Within r²SCAN+rVV10, K2TlBr3 (potassium thallium bromide) [Immm] is found to have an electron density of states mass of 2.6 m_e, an effective density of conduction states at 300 K of 1e+20 per cm³, a distance to the next conduction band of 0.03 eV, a hole mass of 0.95 m_e, a hole density of states mass of 6.3 m_e and an effective density of valence states at 300 K of 4e+20 per cm³. Within r²SCAN+rVV10, C10H12AgN3O6 [P-1] is found to have an electron density of states mass of 5.4 m_e, an effective density of conduction states at 300 K of 3.1e+20 per cm³, a distance to the next conduction band of 0.12 eV, a hole mass of 29 m_e, a hole density of states mass of 12 m_e and an effective density of valence states at 300 K of 1e+21 per cm³. C8H12BiCu2I5N4 [P-1] was studied in r²SCAN+rVV10, where its electron density of states mass equals 7.3 m_e, its effective density of conduction states at 300 K equals 4.9e+20 per cm³, its distance to the next conduction band equals 0.00 eV, its hole mass equals 35 m_e, its hole density of states mass equals 14 m_e and its effective density of valence states at 300 K equals 1.3e+21 per cm³. Within DFT (r2SCAN), distorted inverse spinel lithium copper vanadate is found to have an electron density of states mass of 14 m_e, an effective density of conduction states at 300 K of 1.4e+21 per cm³, a distance to the next conduction band of its spin of 0.01 eV, a hole mass of 3.2 m_e, a hole density of states mass of 2.9 m_e and an effective density of valence states at 300 K of 1.2e+20 per cm³. Within r²SCAN+rVV10, K3TlS3 (potassium thallium sulfide) [C2/m] is found to have an electron density of states mass of 0.42 m_e, an effective density of conduction states at 300 K of 6.8e+18 per cm³, a distance to the next conduction band of 0.68 eV, a hole mass of 4.4 m_e, a hole density of states mass of 5.7 m_e and an effective density of valence states at 300 K of 3.4e+20 per cm³. Within r²SCAN+rVV10, beta-zirconium nitride bromide is found to have an electron density of states mass of 2.8 m_e, an effective density of conduction states at 300 K of 1.2e+20 per cm³, a distance to the next conduction band of 1.12 eV, a hole mass of 1.0 m_e, a hole density of states mass of 1.1 m_e and an effective density of valence states at 300 K of 3.1e+19 per cm³. Sr2CuSbS5 [Cmc21] was studied in DFT (r2SCAN), where its electron density of states mass equals 3.0 m_e, its effective density of conduction states at 300 K equals 1.3e+20 per cm³, its distance to the next conduction band equals 0.15 eV, its hole mass equals 1.3 m_e, its hole density of states mass equals 3.1 m_e and its effective density of valence states at 300 K equals 1.4e+20 per cm³. intermetallic NbNiIn [F-43m] was studied in DFT (r2SCAN), where its electron density of states mass equals 1.2 m_e, its effective density of conduction states at 300 K equals 3.2e+19 per cm³, its distance to the next conduction band equals 0.71 eV, its hole mass equals 0.23 m_e, its hole density of states mass equals 0.80 m_e and its effective density of valence states at 300 K equals 1.8e+19 per cm³. Within DFT (r2SCAN), dicesium neptunate [I4/mmm] is found to have an electron density of states mass of 6.6 m_e, an effective density of conduction states at 300 K of 4.3e+20 per cm³, a distance to the next conduction band of its spin of 0.00 eV, a hole density of states mass of 41 m_e, an effective density of valence states at 300 K of 6.7e+21 per cm³ and a distance to the next valence band of its spin of 0.31 eV. Within DFT (r2SCAN), Ca2AgP (calcium silver phosphide) [P21/m] is found to have an electron density of states mass of 0.73 m_e, an effective density of conduction states at 300 K of 1.6e+19 per cm³, a distance to the next conduction band of 0.29 eV, a hole mass of 0.53 m_e, a hole density of states mass of 1.2 m_e and an effective density of valence states at 300 K of 3.1e+19 per cm³. Within DFT (r2SCAN), HoYAc2O6 [P21/c] is found to have an electron density of states mass of 0.36 m_e, an effective density of conduction states at 300 K of 5.5e+18 per cm³, a distance to the next conduction band of 0.23 eV, a hole mass of 3.5 m_e, a hole density of states mass of 6.9 m_e and an effective density of valence states at 300 K of 4.6e+20 per cm³. CsNaLiP [R3m] was studied in r²SCAN+rVV10, where its electron density of states mass equals 0.20 m_e, its effective density of conduction states at 300 K equals 2.3e+18 per cm³, its distance to the next conduction band equals 3.39 eV, its hole mass equals 1.3 m_e, its hole density of states mass equals 3.3 m_e and its effective density of valence states at 300 K equals 1.5e+20 per cm³. C12H8AgN3O5 [P-1] was studied in r²SCAN+rVV10, where its electron density of states mass equals 3.9 m_e, its effective density of conduction states at 300 K equals 2e+20 per cm³, its distance to the next conduction band equals 0.06 eV, its hole mass equals 3.2 m_e, its hole density of states mass equals 5.3 m_e and its effective density of valence states at 300 K equals 3e+20 per cm³. SrPmAl3O7 (strontium promethium aluminum oxide) [Cmm2] was studied in DFT (r2SCAN), where its electron density of states mass equals 0.48 m_e, its effective density of conduction states at 300 K equals 8.4e+18 per cm³, its distance to the next conduction band equals 0.78 eV, its hole mass equals 5.6 m_e, its hole density of states mass equals 7.0 m_e and its effective density of valence states at 300 K equals 4.6e+20 per cm³. Within r²SCAN+rVV10, K2Tb2US6 [C2/m] is found to have an electron density of states mass of 14 m_e, an effective density of conduction states at 300 K of 1.3e+21 per cm³, a distance to the next conduction band of its spin of 0.20 eV, a hole density of states mass of 22 m_e, an effective density of valence states at 300 K of 2.6e+21 per cm³ and a distance to the next valence band of its spin of 0.01 eV. Cs2NiAs2 [Cmcm] was studied in r²SCAN+rVV10, where its electron density of states mass equals 1.8 m_e, its effective density of conduction states at 300 K equals 6.2e+19 per cm³, its distance to the next conduction band equals 0.24 eV, its hole mass equals 3.7 m_e, its hole density of states mass equals 6.4 m_e and its effective density of valence states at 300 K equals 4e+20 per cm³.